DFT results

Task: estimate the r²SCAN result for an In atom (bonded to 5 O; 2.64 Å from the defect) at an O vacancy holding one H (charge +1; as H on metal; the missing O was bonded to 2 In and 2 Zn; nearest metals Zn at 1.8 Å, Zn at 1.8 Å, In at 2.6 Å, In at 2.7 Å and Ga at 2.8 Å) in a-InGaZnO4 model prepared by cooling at 270 K/ps (remark: such values missed their lab check, which had only other elements; a learned potential made the glass).
Answer: quadrupole coupling C_Q of ¹¹⁵In 295 MHz and field-gradient asymmetry η 0.68

Q: What does r²SCAN with half a core hole give for an O atom (neighbours Ga at 1.87 Å (which has 4 O), Ga at 1.97 Å (4 O), Zn at 2.05 Å (6 O), Zn at 2.06 Å (4 O)) in amorphous In-Ga-Zn oxide (In:Ga:Zn = 2:1:2) (defect-free, quenched sample 3, 1 eV broadening, energy scale calibrated to ZnO's measured peak) (remark: not checked against measurements; a learned potential made the glass)?
A: The peak cross-section of the O K-edge absorption (1st of 3 peaks) is 1.64 Mb, the peak cross-section of the O K-edge absorption (2nd of 3 peaks) is 1.32 Mb and the peak cross-section of the O K-edge absorption (3rd of 3 peaks) is 0.47 Mb.

Task: estimate the ωB97X-D3(BJ) result for gaseous AsF3 (name: arsenic trifluoride).
Answer: Hirshfeld charge on the As atom 0.57 e and Hirshfeld charge on each F atom -0.19 e

Task: estimate the r²SCAN+rVV10 result for an O atom (bonded to C, and to Si of the surface) of intact adsorbed acetone on bare Si(100) p(2×2) surface with tilted dimers (coverage 0.85 × 10¹⁴ cm⁻²).
Answer: bond length O-C 1.47 Å, bond length O-Si (to the surface) 1.69 Å and height above the adsorbate-free surface's top heavy atom 1.3 Å

Q: What does rev-vdW-DF2 give for Ni(acac) adsorbed on Al/Ni-terminated NiAl(110) precovered with 12.8 Al per nm² (0.94 nm² cell, acac: acetylacetonate) (remark: an adsorbed state may be short-lived)?
A: The work function change on adsorption is -0.15 eV and the highest harmonic wavenumber of the adsorbate is 3042 cm-1.

Q: What does LC-ωPBE give for a (Ga2Al)≡N• dangling bond near the Si3N4/polar Al0.25Ga0.75N interfaces (0.9 Å into the Al0.25Ga0.75N from interface 2, the N face, (000-1), of Al0.25Ga0.75N against Si3N4, total charge 0, reaction: N• + H2 → N-H + H) (remark: one path at one site in one model; the released atom ends up bonded, not free; an end point may not be fully relaxed; the path dips below its end; not checked against measurements)?
A: The energy of the final state relative to the neutral dangling bond alone and H2 in the gas is -0.43 eV.

Q: What does r²SCAN on r²SCAN+rVV10 geometries give for the reaction Si-O + H2O → Si-OH + H-O of one molecule with one Si-O bond in non-crystalline silicon oxycarbide containing 9 atom % C but no H (simulation cell Si42C10O64) (single reaction site picked for a low TS: breaking bond 1.67 Å, first shell of attacked Si 4 O, first shell of leaving O 2 Si, angle at leaving atom 133°) (remark: not checked against measurements; the glass is a bond-switching model; other bonds change too)?
A: The energy of the molecule beside the bond before it reacts (relative to the free gas and the empty glass) is -0.67 eV.

Task: estimate the DD-r²SCAN result for a P-site vacancy (V_P) in ZB indium monophosphide (spin magnetic moments of 0 and 1 μB in charge states +3 and +2, respectively) (remark: one charge is never the lowest (negative U)).
Answer: mass-weighted displacement ΔQ between the charge states (+3/+2) 7.00 amu^½ Å and largest displacement of an atom between the charge states (+3/+2) 0.34 Å

Q: What does TASK on r²SCAN geometries give for rhombohedral InGaZnO4 (R3m) with B substituting for 25% of the In (3.1×10²¹ dopants per cm³) (crystal with separate Ga and Zn layers, neutral dopants in a periodic supercell, undoped r2SCAN lattice parameters, C_s site symmetry, without SOC) (remark: the same calculation in HSE06 missed its lab check; the host is distorted throughout the cell)?
A: The calculated change in the band gap on doping (between the host-like band edges) is 0.201 eV.

Task: estimate the optB88-vdW//rev-vdW-DF2 result for MoO(OH)Cl* → MoOCl* + OH* on the Mo/N-terminated β-Mo2N(001) surface (remark: this method puts whole depositions too far uphill).
Answer: reaction energy (each species adsorbed separately) 0.15 eV

Q: What does HSE06 on r²SCAN+rVV10 geometries give for 2L ZrSe2 with antiparallel AbC-AcB stacking order (at 1 GPa vertical pressure, sites listed from the bottom up, capitals for anions) (remark: not checked against measurements)?
A: The valence band maximum relative to the vacuum above (at Γ) is -6.120 eV, the share of the valence band maximum on layer 1 from the bottom is 71 %, the share of the valence band maximum on layer 2 from the bottom is 29 %, the conduction band minimum relative to the vacuum above (at M) is -4.989 eV, the share of the conduction band minimum on layer 1 from the bottom is 6 % and the share of the conduction band minimum on layer 2 from the bottom is 94 %.

Q: What does r²SCAN+rVV10 give for w-Ga0.75Sc0.25N:Al with Al at 25% of cation sites (zero external stress, single Ga24Sc12Al12N48 SQS cell, concerted ferroelectric switching via layered hexagonal geometry) (remark: this method missed its lab check; real films switch at far lower fields)?
A: The intrinsic coercive field from the path's steepest slope (forward) is 23.9 MV/cm and the intrinsic coercive field from the path's steepest slope (backward) is 23.7 MV/cm.